First-principles data

La5AuSn2 [Pbam], (0 1 0)-oriented surface, 12.8 Å thick film by BEEF-vdW => DOS near EF (about ±0.2 eV) 0.968 states/eV per atom